Simulation summary

outward B diffusion at the (100) surface of ferromagnetic Ni (from the preferred subsurface site in the top 2.15 Å to the preferred adsorption site, at 1.8 B atoms per nm²) was studied in BEEF-vdW on rescaled rev-vdW-DF2 geometries (remark: not checked against measurements; a host atom moved far off its site), where its overall energy barrier without zero-point correction equals 0.57 eV.
Within PBE0-D3(BJ)/SMD//B3LYP-D4, the aqueous oxidation of the Si-H bond of SiH2(NH2)-H (a cluster model of hydrogen-rich nitride or polysilazane) by HO2⁻ (3 further explicit waters, etchant at 1 mol/L, multistep oxidation) (remark: this method missed its lab check; probably overstates the barrier, as another protonated group would leave first) is found to have a ΔG‡ at 25 °C (maximum rise in G from the reactants or any prior minimum) of 62.3 kJ/mol and a lg(k/s⁻¹) per bond from Eyring theory at 25 °C and c(etchant) = 1 mol/L of 1.9.
Within DFT-r2SCAN, Nb migration by the vacancy mechanism in Ta2C [P-3m1] (on Ta's site, paired with a vacancy of Ta) is found to have a local magnetic moment on Nb in the transition state of 0 Bohr magnetons, a defect relaxation volume in the saddle-point configuration of -2.5 Å^3 and a minimum Nb-C distance at the transition state of 2.13 angstrom.
Within r²SCAN+rVV10//rev-vdW-DF2, CH$_3$O on Ru(0001) + 3.1 Me-amd/nm² precoverage (1.59 nm² cell, Me-amd: N,N'-dimethylacetamidinate) (remark: the same calculation in rev-vdW-DF2 missed its lab check on clean surfaces; the clean surface's cell may differ in width) is found to have a coverage-induced change in adsorption energy from the clean surface (positive if weaker) of 0.64 eV.
Within DFT-HSE06, the Si-C pair (Si$_{\mathrm{Hf}}$–C$_{\mathrm{O}}$) in ordered Hf$_{0.5}$Zr$_{0.5}$O$_2$ [Pc, #7] (polar orthorhombic phase, Hf and Zr in alternate (001) planes, charge -1, spin 1/2, on the O site with 2 Hf and 2 Zr at a mean 2.19 Å, about C1 symmetry, nucleus: O with 1 Si at 1.68 Å and 2 Zr at 2.07 to 2.27 Å, 2.64 Å from the atom with the most spin) (remark: this charge is never the stable one) is found to have a ¹⁷O A$_{iso}$ of -13.4 MHz, a ¹⁷O dipolar hyperfine coupling T (A∥ = a$_{iso}$ + 2T) of -4.81 MHz, an eQV_zz/h at the ¹⁷O nucleus of 3.21 MHz, an EFG asymmetry parameter η of 0.82, an integrated spin magnetization in the atom's Voronoi volume of 0.031 electrons and a local s-channel spin population (PAW-sphere projection) of 0.002 electrons.
An O atom (bonded to 2 Ga and 2 Zn; to 2 Ga and 1 Zn without the defect; 3.23 Å from the defect) at an O vacancy holding two H (charge 0; as two H on metals; the missing O was bonded to 1 Ga and 3 Zn; nearest metals Zn at 1.7 Å, Zn at 2.0 Å, Ga at 2.3 Å, Zn at 2.9 Å and Ga at 3.2 Å) in non-crystalline In–Ga–Zn oxide with [In]:[Ga]:[Zn] = 1:3:2 was studied in LAK on r²SCAN geometries (remark: such values missed their lab check; a learned potential made the glass), where its ¹⁷O quadrupole coupling constant (C_Q) equals 3.55 MHz.
An O atom (neighbours In at 2.08 Å (which has 5 O), In at 2.12 Å (5 O), In at 2.15 Å (6 O); 3.88 Å from the defect) at an O vacancy (charge 0; the missing O was bonded to 3 In; nearest metals In at 1.6 Å, In at 1.7 Å, In at 2.0 Å and In at 3.8 Å) in amorphous InZnO_x (In/Zn = 5/1) was studied in LAK on r²SCAN geometries (remark: such values missed their lab check; a learned potential made the glass; the sign means little, as η is near 1), where its ¹⁷O quadrupole coupling constant (C_Q) equals -2.40 MHz and its EFG asymmetry parameter η equals 0.75.
Within DFT-HSE06, the N-Ti pair (N$_{\mathrm{i}}$–Ti$_{\mathrm{Hf}}$) in baddeleyite-type HfO$_2$ (charge 0, spin 1/2, about C1 symmetry, nucleus: Ti with 7 O at 1.94 to 2.54 Å and 1 N at 2.04 Å, part of the defect, 2.04 Å from the atom with the most spin) (remark: not checked against measurements; this charge is never the stable one) is found to have an e²qQ/h of ⁴⁷Ti of 39.6 MHz and an EFG asymmetry parameter η of 0.49.
The vacancy-Zn pair (V$_{\mathrm{Al}}$–Zn$_{\mathrm{Al}}$) in AlN (charge -1, spin 3/2, about Cs symmetry, nucleus: Zn with 4 N at 1.97 to 2.03 Å, part of the defect, 1.97 Å from the atom with the most spin) was studied in DFT-HSE06 (remark: the isotropic part lacks core polarization), where its zinc-67 hyperfine interaction along the principal axis of weakest coupling equals -4.32 MHz, its principal component of A(⁶⁷Zn) with the second-largest absolute value equals -6.76 MHz and its ⁶⁷Zn A-tensor principal value (largest by magnitude) equals -7.30 MHz.
Al(CH3CH(CH2)CH3)2(Me-amd) adsorbed on Al/Ru-terminated RuAl(110) (Me-amd: N,N'-dimethylacetamidinate) was studied in r²SCAN+rVV10//rev-vdW-DF2 (remark: the same calculation in rev-vdW-DF2 missed its lab check on binding energies; the slab's lower magnetic state isn't used), where its Gibbs free energy change on adsorption (harmonic) at 200 °C and 10 Pa equals -1.44 eV, its Gibbs free energy change on adsorption (harmonic) at 300 °C and 10 Pa equals -1.07 eV and its Gibbs free energy change on adsorption (harmonic) at 400 °C and 10 Pa equals -0.71 eV.
Be and Si co-doped wurtzite GaN (4.17% and 4.17% of cation sites, respectively) (no applied stress, one SQS realization with cell contents Ga$_{44}$Be$_2$Si$_2$N$_{48}$) was studied in r²SCAN+rVV10 (remark: not checked against measurements), where its piezoelectrically stiffened longitudinal sound velocity along the c axis equals 8.33 km s⁻¹.
Within DFT-r2SCAN, Na at the Mg position (Na$_{\mathrm{Mg}}$) in MgO (net charge -1 e) is found to have a 6-atom average of the O net atomic charge (Bader) at 2.2 Å from the defect center of -1.66 e, a 9-atom average of the Mg net atomic charge (Bader) at 2.9 Å from the defect center of 1.67 e and a 2-atom average of the Mg net atomic charge (Bader) at 4.2 Å from the defect center of 1.67 e.
A Ga atom (bonded to 4 O; 3.22 Å from the defect) at an O vacancy with one H 2.4 Å away (charge -1; as H on metal; the missing O was bonded to 4 Zn; the metals nearest to the vacant site are Zn at 1.6 Å, Zn at 1.6 Å, Zn at 1.8 Å, Zn at 2.3 Å and Zn at 3.2 Å) in amorphous GaZnO_x (Ga/Zn = 1/5) was studied in HSE06 on r²SCAN geometries (remark: such values missed their lab check; a learned potential made the glass; the structure isn't a minimum in HSE06; it may ionize in a larger cell; metals trap two of the electrons, and in HSE06 such forms are almost never as stable as charge +1), where its gallium-71 quadrupolar coupling C_Q equals -15.3 MHz.
Within optB88-vdW//rev-vdW-DF2, the Al(CH$_3$)/IrAl(110) adsorption system (Al/Ir-terminated, 9.8 Al/nm² preadsorbed) (slab cell with a surface area of 1.02 nm²) (remark: the same calculation in rev-vdW-DF2 missed its lab check on clean surfaces; an adsorbed state may be short-lived; the search may have missed a lower arrangement of the layer) is found to have a ΔE$_f$ (vs. Al(s), CH$_4$(g), H$_2$(g)) of -0.38 eV and a coverage-induced change in adsorption energy from the clean surface (positive if weaker) of 0.98 eV.
Within DD-PBE0 on HSE06 geometries, the F-Mg pair (F$_{\mathrm{i}}$–Mg$_{\mathrm{Si}}$) in 4H-SiC (4H polytype, charge 0, spin 1/2, on the quasi-cubic site of Si, about Cs symmetry, nucleus: C with 3 Si at 1.81 to 1.83 Å and 1 Mg at 2.02 Å, 3.61 Å from the atom with the most spin, mean of 2 alike) is found to have a ¹³C isotropic hyperfine parameter a$_{iso}$ of 3.08 MHz, a ¹³C anisotropic hyperfine parameter b (A∥ = a + 2b) of 4.60 MHz and an integrated spin magnetization in the atom's Voronoi volume of 0.042 electrons.
Within r²SCAN with a full core hole, an O atom (neighbours Zn at 1.96 Å (which has 4 O), Zn at 2.02 Å (4 O), Zn at 2.09 Å (4 O), In at 2.20 Å (6 O)) in amorphous InGaZnO$_4$ quenched at 3 K/ps (defect-free quenched configuration #7, spectral broadening 1 eV, measured ZnO peak used as the energy calibration standard) (remark: not checked against measurements; a learned potential made the glass) is found to have a peak absorption cross section at the oxygen K edge (1st peak out of 3) of 1.44 Mb, a peak absorption cross section at the oxygen K edge (2nd peak out of 3) of 0.81 Mb and an oxygen K-edge X-ray absorption cross section at peak 3 of 3 of 0.36 Mb.
An O atom (bonded to 1 In and 2 Zn; 3.81 Å from the defect) at interstitial H (charge -1; as a hydroxyl; nearest metals Ga at 2.4 Å, Ga at 2.5 Å, Zn at 2.5 Å, In at 2.7 Å and In at 2.7 Å) in non-crystalline In–Ga–Zn oxide with [In]:[Ga]:[Zn] = 3:2:1 was studied in DFT-r2SCAN (remark: not checked against measurements; a learned potential made the glass; it may ionize in a larger cell; metals trap two of the electrons, and in HSE06 such forms are almost never as stable as charge +1; without the cell's charged background, about 0.2 eV higher per unit of positive charge; with the core hole its sign may differ), where its initial-state O 1s core-level binding energy shift relative to the O average in the defect-free film equals -0.14 eV and its O 1s binding energy shift in the initial-state approximation, relative to the same atom without the defect equals 0.48 eV.
the decomposition of surface-bound CH$_3$CH$_2$I to surface-bound CH$_3$CHI and H on Rh(111) with 3.0 coadsorbed CH$_2$CHCH$_2$ per nm² (slab cell with a surface area of 1.01 nm²) was studied in rev-vdW-DF2 (remark: this method missed its lab check on clean surfaces' barriers; the barrier may be too high, as the path starts above the reactants' lowest state; any barrier to entering the layer is left out), where its apparent activation barrier, referenced to the gas-phase reactant equals 0.00 eV.
An O atom (of a hydroxyl; neighbours Ga at 1.88 Å (which has 4 O), Ga at 1.88 Å (4 O); H at 1.015 Å; 1.01 Å from the defect) at interstitial H (charge +1; as a hydroxyl; nearest metals Ga at 2.4 Å, Ga at 2.6 Å, Zn at 2.6 Å, Ga at 2.6 Å and Zn at 3.2 Å) in amorphous Ga-Zn oxide (Ga:Zn = 2:1) (1 eV broadening, energy scale calibrated to ZnO's measured peak) was studied in LAK with a full core hole on r²SCAN geometries (remark: not checked against measurements; a learned potential made the glass), where its O K-edge XANES peak cross-section (only peak) equals 1.61 Mb.
Within r²SCAN-D4//ωB97X-D3(BJ), the gas-phase conversion of Pt(CH$_3$O)Cl(CO)$_2$ to Pt(CH$_3$O)$_2$(CO)$_2$ via protonolysis by CH$_3$OH with release of HCl (remark: the same calculation in ωB97M-V missed its lab check on activation energies; a lower saddle may exist) is found to have a singlet TS enthalpy at 298 K with respect to the isolated reactants (step 1 of 2) of 41.7 kJ/mol.
Within RPBE ΔSCF on r²SCAN+rVV10 geometries, a surface Mo atom (bonded to 10 Mo, and to Cl and Al of the adsorbate; 0.1 Å above the adsorbate-free surface's top heavy atom; one of 2 alike) beside reacted AlMeCl2 (split into CH3Al (on Mo) and 2 × Cl (on Mo)) on bare Mo(110) (coverage 0.89 per nm²) (remark: its lab check passed, but had no case like this; other products may be lower) is found to have a Mo 3d5/2 core-level binding energy relative to E$_F$ (calibrated against one experimental peak) of 227.68 eV and a XPS chemical shift of Mo 3d5/2 from the substrate component of -0.22 eV.
Within PBEsol on r²SCAN+rVV10 geometries, a freestanding (001)-oriented antipolar Pbca Hf$_{0.5}$Zr$_{0.5}$O$_2$ thin film with a thickness of 6 cation layers (indexed on a 10.0 × 5.2 × 5.1 Å cell, Hf and Zr in alternate planes, bare, doped with 1 La for Hf and 1 interstitial H per 53 Å² cell, dopants in the outermost cation layer) (remark: not checked against measurements; includes a lasting rearrangement of the host) is found to have an E$_{sol}$ (from H$_2$O and hexagonal La$_2$O$_3$, releasing m-HfO$_2$) of -2.261 eV per La and a vacuum-level offset of the doped film minus that of the undoped film (dopant-side face relative to the opposite face) of -0.43 eV.
Within LAK on r²SCAN geometries, Te-doped GaAlAs$_2$ (P-4m2, 1.56% of As sites substituted, 3.4×10²⁰ cm⁻³) (ordered alloy, neutral dopants in a periodic supercell, undoped r2SCAN lattice parameters, without SOC) (remark: the same calculation in HSE06 missed its lab check) is found to have a conductivity effective mass along c (pristine host, rigid-band model, same electron density) of 0.362 m₀ and a free-carrier optical mass for light polarized perpendicular to c (rigid-band host, equal electron concentration) of 0.290 m₀.
the gas-phase dissociation Ti(C5Me5)H3⁻ → Ti(C5Me5)H2 + H⁻ was studied in ωB97M-V//ωB97X-D3(BJ) (remark: not checked against measurements), where its 0 K dissociation energy equals 2.70 eV.
Be on C's site next to S on C's site in C [Fd-3m] (in its lowest form at each charge) was studied in DD-r²SCAN, where its lowest eigenvalue of the elastic dipole tensor in charge state 0 (positive for lattice expansion) equals 24.2 eV, its intermediate eigenvalue of the elastic dipole tensor in charge state 0 (positive for lattice expansion) equals 32.9 eV and its elastic dipole tensor, max. principal value (q = 0, > 0 for expansion) equals 32.9 eV.
Within DFT-PBEsol, the Mg–vacancy pair moving on the Ag sublattice in Ag (path: the lowest for long-range travel) (remark: this method missed its lab check) is found to have a volume of migration, defined as +∂E$_m$/∂p of 3.1 Å^3, a biaxial strain sensitivity of the activation energy for migration, (111) plane, tension positive, signed minimum over orientations of -31 meV/%, a highest slope of migration energy vs. tensile biaxial strain in the (111) plane among hop orientations of -21 meV/%, a minimum strain derivative of the migration barrier over orientations, uniaxial stress along [100] (tensile strain positive) of -58 meV/% and a largest (most positive) strain coefficient of the migration energy among orientations, under uniaxial tension along [100] of 27 meV/%.
An O atom (bonded to 2 Ga and 1 Zn at 1.82 to 1.96 Å) (the higher in coupling of 2 such) in amorphous GaZnO_x (Ga/Zn = 1/1) (pristine structure from quench run 4) was studied in HSE06 on r²SCAN geometries (remark: such values missed their lab check; a learned potential made the glass), where its ¹⁷O quadrupole coupling constant (C_Q) equals 6.01 MHz.
Within r²SCAN-D4/SMD//B3LYP-D4, bond-breaking attack by aqueous HF, with H$_3$O⁺ present, on the Y–O bond of the Y-silicate model cluster Y(OH)$_2$(H$_2$O)–OSi(OH)$_3$ (1 M pre-complexed etchant, +3 explicit H2O, new metal-ligand bond forms first) (remark: this method missed its lab check; the change with temperature is unreliable; the metal has fewer neighbors than in many solids, so may react far more easily than its film; the metal may hold too few waters; ωB97M-V's barriers on metals are below measured ones; forms with a further bridge, which can be much lower, were left out) is found to have a log₁₀(k$_{TST}$/s⁻¹) per bond (80 °C, [preassociated etchant] = 1 M) of 6.4.
Within HISS, N on O's site in rutile GeO2 [P42/mnm] (net spin 0 μB at charge +5 and 1 μB at charge +4, in a metastable form at charge +4) (remark: it has rearranged away from the named sites; the same atoms are lower as another defect; an unsure charge correction; from an extrapolated curve; such barriers missed their lab check, and real ones can be far lower) is found to have a ΔE$_b$ for electron capture, q = +5 (classical, from potential energy curves along the configuration coordinate) of 0.00 eV, a ΔE$_b$ for e⁻ capture (Marcus), initial charge state +5 of 0.00 eV and an E$_b$ (Marcus), hole capture, q = +4 of 0.40 eV.
Within optB88-vdW on rev-vdW-DF2 geometries, an ordered monolayer of the phosphonic acid C11H26NO3P (R-PO(OH)2 → RPO3H* + ½ H2, R = 11-aminoundecyl) on bare W(110) surface (remark: this kind of calculation missed its lab check) is found to have a coverage Γ of lowest E per molecule (tested at 3.54, 4.04 and 4.72) of 4.72 molecules/nm².
Al-terminated D0₂₃-ZrAl$_3$(110) with adsorbed Al(CH$_3$CH(CH$_2$)CH$_3$)3I was studied in rev-vdW-DF2 (remark: this method missed its lab check; an adsorbate has partly split), where its reaction energy to form it from solid aluminum and gaseous CH$_4$, HI and H$_2$ equals 4.82 eV.
Vanadium at an interstitial site in zinc-blende Si$_{0.5}$Ge$_{0.5}$ (an ordered alloy, charge +1, spin 2, about Td symmetry, nucleus: Si with 4 Ge at 2.40 Å, 4.62 Å from the atom with the most spin, mean of 12 alike) was studied in DFT-HSE06 (remark: the ground state is unsure; a mean over unlike nuclei or directions; the isotropic part lacks core polarization), where its eigenvalue of A(²⁹Si) closest to zero equals -2.34 MHz, its intermediate-magnitude principal value of the ²⁹Si hyperfine tensor equals -2.41 MHz and its silicon-29 hyperfine interaction along the principal axis of strongest coupling equals -2.68 MHz.